First-principles data

When the reactant complex of the gas-phase oxidative addition Cu(hfac) + N2H4 → Cu(hfac)(NH2)2 (singlet; hfac: hexafluoroacetylacetonate) is calculated with ωB97X-D3(BJ), the relative entropy at 298 K and 1 bar (vs. separated reactants) is -155.4 J/(mol K) and the Hirshfeld charge of the first reactant fragment is -0.18 e.
When diffusion of interstitial carbon in cubic gold in Fm3̄m is calculated with r2SCAN+rVV10 + harmonic transition-state theory on rescaled r2SCAN geometries and vibrations (remark: the same calculation in r2SCAN missed its lab check on diffusivities), the log10 of the diffusion coefficient in m²/s at 100 °C is -13.7, the log10 of the diffusion coefficient in m²/s at 400 °C is -10.4, the log10 of the diffusion coefficient in m²/s at 800 °C is -8.8, the effective activation energy of diffusivity, −kB d(ln D)/d(1/T), at 400 °C is 0.56 eV and the log10 of the diffusion pre-exponential factor D0 (m²/s) at 400 °C is -6.2.
When C interstitial near the nitrided SiO₂–4H-SiC(112̄0) interface (in a-SiO₂, 0.9 Å from interface 2, bonded to 1 N when q = +2 and to 1 H + 1 O + 2 Si when q = -2) is calculated with r2SCAN meta-GGA (remark: one site in one model; one charge is only metastable; includes a wider rearrangement of the stack; the defect moves or rebonds away from this site; the same calculation in HSE06 missed its lab check), the -1/-2 CTL referenced to the 4H-SiC VBM is 3.21 eV.
We ran LC-ωPBE-D3(BJ)/SMD//B3LYP-D4 on Si–O bond cleavage in SiF₃-OSiH₃ (a cluster model of SiO₂) by HF in aqueous solution (extra explicit waters: 6, etchant: 1 M, mechanism: associative) (remark: this method missed its lab check; the change with temperature is unreliable; rough, as its top isn't a saddle) and found that its per-bond log10 TST rate (rate in s⁻¹) for 1 M etchant at T = 80 °C is 6.3.
We ran r2SCAN meta-GGA on C on S's site next to C on S's site in 2H-WS2 in P63/mmc (2H polytype, at the measured lattice, charge -2, D3h symmetry, atom: one of the defect's two C, with 1 C and 3 W as neighbours) and found that its single-atom spring constant k_max along the stiffest direction with all other atoms clamped is 22.7 eV/Å², its middle eigenvalue of the on-site force-constant matrix with all other atoms held fixed is 22.5 eV/Å² and its smallest eigenvalue of the on-site force-constant matrix with all other atoms held fixed is 14.3 eV/Å².
When the reaction Hf(HCOO)3* + F* → Hf vacancy + HfF(HCOO)3(g) at a top Hf atom (originally bonded to 6 F) on amorphous HfOF₂ (1.39 nm² surface cell) is calculated with rev-vdW-DF2//r2SCAN+rVV10 (remark: not checked against measurements; one site of one small amorphous model), the E_des(etch product) is 3.29 eV.
When one triplet O2 molecule in a-HfO₂ (lowest-energy site in one cell, centered 2.48 Å from the nearest atom of the pristine glass, shortest contact O–Hf 2.45 Å) is calculated with r2SCAN+rVV10 (remark: not checked against measurements; a learned potential made the glass; the search can miss sites where the gas takes an electron or reacts), the incorporation energy relative to the isolated gas species (negative if bound) is 0.34 eV and the ZPE term in the dissolution energy is 0.05 eV.
When the gas-phase addition Mo((CH3)3CN)2(N(CH3)2)2 + BH3 → MoH(BH2NC(CH3)3)((CH3)3CN)(N(CH3)2)2 is calculated with PW6B95-D3(BJ)//ωB97X-D3(BJ) (remark: not checked against measurements), the singlet TS enthalpy at 298 K with respect to the isolated reactants (step 2 of 2) is -82.3 kJ mol⁻¹.
When the removal of one surface atom as CBr(g) on diamond(100)-(2×1), with one H on each dimer atom, after replacing 1.0 H per nm² by Br (1.01 nm² surface cell) is calculated with HSE06//r2SCAN+rVV10 (remark: not checked against measurements; an upper bound), the removal energy of the most easily removed site found, with surface species providing any ligands is 9.58 eV.
When the antimony–vacancy complex (Sb_Ge–V_Ge) in germanium (at the measured lattice, charge -1, spin 1, about C3v symmetry, nucleus: Ge with 4 Ge at 2.45 to 2.46 Å, 4.24 Å from the atom with the most spin, mean of 3 alike) is calculated with r2SCAN on HSE06 geometries (remark: the ground state is unsure; probably depends on the cell's size), the net spin within the atom's Voronoi cell is 0.023 electrons.
We ran ωB97M-V/C-PCM//B3LYP-D4 on the aqueous cleavage of the Sc-N bond of ScCl2(H2O)-NHSc(OH)2(H2O) (a cluster model of ScN) by H2O2 (keeping its O-O bond) (3 further explicit waters, etchant at 1 mol/L, an alternative to the lowest path found, a path on which the metal first binds the new group) (remark: this method missed its lab check; the metal has fewer neighbors than in many solids, so may react far more easily than its film; the metal may hold too few waters; ωB97M-V's barriers on metals are below measured ones; forms with a further bridge, which can be much lower, were left out) and found that its Δ‡G at 25 °C (greatest increase from the reactants or any preceding local minimum) is 71.3 kJ mol⁻¹.
We ran DFT (PBEsol) on a 3-atom Mg cluster on TiN(111) terminated by a complete F layer at the positions of the next N layer (lowest total energy among the structures sampled, no cluster-surface reaction) (remark: the same calculation in r2SCAN+rVV10 missed its lab check; an idealized termination) and found that its cluster binding energy per atom vs. separated adatoms on the surface (positive = bound) is 0.47 eV, its reaction energy for cluster(N) → cluster(N−1) + isolated adatom, all adsorbed is 0.84 eV, its energy per atom relative to the bulk metal is 1.21 eV and its Eb = (E_slab + n E_atom − E_cluster/slab)/n is 0.51 eV.
When initially bare InP(110), after adsorbing 12.2 O per nm² (1.47 nm² cell) is calculated with RPBE//r2SCAN+rVV10 (remark: a rebuilt layer, which a real surface needn't reach; r2SCAN+rVV10 missed its lab check on level shifts), the ΔV_vac relative to the unmodified surface, referenced to the bulk-like potential in the slab interior is 0.34 eV.
We ran PBE0-D3(BJ)/SMD//B3LYP-D4 on the aqueous-phase reaction of OH⁻ with GeH₂(GeH₃)-GeH₃ (Ge cluster model) that breaks the Ge-Ge bond (direct mechanism with no adduct intermediate, 6 additional explicit waters, etchant concentration 1 mol/L) (remark: this method missed its lab check; ωB97M-V's barriers for Ge and SiGe are far above those from measured etch rates) and found that its Δ‡G at 25 °C (greatest increase from the reactants or any preceding local minimum) is 103.8 kJ mol⁻¹ and its per-bond log10 TST rate (rate in s⁻¹) for 1 M etchant at T = 25 °C is -5.4.
We ran rev-vdW-DF2 on the band of the Mo-Cl stretch of Cl bonded to Mo (mixed with the skeletal bend at Mo bonded to three Cl and two O; the higher in wavenumber of 2 such; 2 modes per cell) at the reacting site after the step O-MoCl4* + H2O → O-MoCl3(OH)* + HCl (earlier: MoCl5 binds at O-H and loses Cl as HCl) on OH-terminated α-Al₂O₃(0001) with 15.3 bridging OH nm⁻² (cell area 1.4 nm²) (remark: such values missed their lab check in r2SCAN+rVV10; the product may have lower forms; less sure, as it couples to atoms that were held) and found that its mean harmonic wavenumber weighted by IR intensity is 375 cm-1.
When RhCl(PF₃)₂ on the (111) surface of rhodium precovered with 11.4 aluminum atoms per nm² (surface cell area 1.57 nm²) is calculated with rev-vdW-DF2 (remark: the surface itself rearranges; the layer rearranges into a lower form than its reference; an adsorbed state may be short-lived; it may split as it lands; the search may have missed a lower arrangement of the layer), the d_min(Rh–Al), adsorbate Rh to surface Al is 2.49 Å, the d_min(Cl–Al), adsorbate Cl to surface Al is 2.21 Å, the d(Rh–Cl) in the adsorbate is 2.76 Å, the longest Rh-P bond length in the adsorbate is 2.22 Å and the longest F-P bond length in the adsorbate is 1.59 Å.
When subsurface interstitial B under the Co/Si-terminated CoSi2(110) surface (1.2 B atoms/nm², most stable site 2.15 to 4.3 Å deep) is calculated with rev-vdW-DF2, the z(B) − z(top atoms of clean surface) is -2.72 Å, the minimum B–Co interatomic distance is 1.98 Å, the minimum B–Si interatomic distance is 1.99 Å and the q_Bader(B) is -0.69 e.
We ran HSE06 hybrid DFT on the nitrogen–titanium complex (N_O–Ti_Hf) in hafnon (hafnium(IV) silicate) (ground-state structure at each charge state q) (remark: not checked against measurements) and found that its relaxation volume of the defect with charge -1, electron chemical potential at the VBM is -2.4 Å^3, its relaxation volume in charge state -1 with the Fermi level at the conduction band minimum is -6.3 Å^3, its slope of defect formation energy vs. (001) biaxial tensile strain, charge state -1, Fermi level at VBM is 92 meV/%, its minimum ∂E_form/∂ε over orientations, uniaxial tension along [100] with lateral relaxation, charge state -1, Fermi level at Ev is 37 meV/% and its max. dE_f/dε over orientations (uniaxial stress ∥ [100], tensile ε > 0, q = -1, EF = E_VBM) is 51 meV/%.
When the etch step (*N)2(*NH)Si(OH) + HCl(g) → (*N)2(*NH)SiCl + H2O(g) (HCl replacing OH) on β-Si3N4(0001) with 6.0 NH2 and 6.0 NH per nm² (1.50 nm² cell) is calculated with HSE06-D3(BJ)//r2SCAN+rVV10 with a ωB97M-V cluster correction (remark: r2SCAN+rVV10 missed its lab check on barriers; a higher saddle may lie on the way; a proton is already shared or passed in the adsorbed state), the E_act (adsorbed reactants → TS) is 2.39 eV.
We ran PBEsol ΔSCF on r2SCAN+rVV10 geometries on a surface O atom (bonded to 2 Zr, and to C of the adsorbate; level with the adsorbate-free surface's top heavy atom) beside intact adsorbed EtCOOH on bare (1̄11) surface of monoclinic ZrO₂ (coverage = 0.75/nm2) (remark: its lab check passed, but had no case like this; at best metastable, as a reacted form is lower; a bond of the surface opens) and found that its EB(O 1s) (adsorbate-free surface E_vac = 0, calibrated to one experimental line) is 536.65 eV and its O 1s CLS relative to the substrate component is 1.31 eV.
We ran PW6B95-D3(BJ)//ωB97X-D3(BJ) on the reactant complex of the gas-phase protolysis MoHCp2I + HI → MoCp2I2 + H2 (S = 0) (remark: not checked against measurements) and found that its H − H(separated reactants) at 298 K is -22.0 kJ mol⁻¹.
We ran DFT (PBEsol) on antipolar orthorhombic Pbca Hf₀.₅Zr₀.₅O₂ with 1.56% uncompensated O vacancies on the O sites (in-plane lattice fixed to the polar phase's (001) plane at 0% biaxial strain, most stable orientation of this phase, one Hf₁₆Zr₁₆O₆₃ special quasirandom structure) (remark: not checked against measurements) and found that its energy above the polar Pca2_1 film is -15.4 meV per formula unit.
When the vacancy–hydrogen complex (V_Si–Hᵢ) in 4H-carborundum in P6₃mc (at the h site of Si, total magnetic moment 2 μ_B for q = -1 and 1 μ_B for q = -2, metastable configuration for q = -2) is calculated with HSE06 hybrid DFT (remark: the spin is unsure; such values missed their lab check), the lattice relaxation energy in charge state -1, starting from the relaxed structure of charge state -2 is 0.34 eV, the SHR in charge state -1, from the geometry of charge state -2 is 5.7, the effective phonon frequency ħΩ for charge state -1 in the -1/-2 configuration coordinate diagram is 52 meV, the lattice relaxation energy in charge state -2, starting from the relaxed structure of charge state -1 is 0.38 eV, the SHR in charge state -2, from the geometry of charge state -1 is 5.6 and the effective phonon frequency ħΩ for charge state -2 in the -1/-2 configuration coordinate diagram is 61 meV.
We ran rev-vdW-DF2 on the dissociation of adsorbed cyclo[CH(O)CHCHCHCHCH] into adsorbed C₆H₆ and O on the W(110) surface and found that its O-C bond length in the transition state (breaking bond) is 1.85 Å, its magnitude of the TS imaginary frequency with the slab atoms held fixed is 416 cm-1, its q_ads(TS), net Bader charge is -1.86 e and its zero-point energy correction to the forward activation energy is -0.06 eV.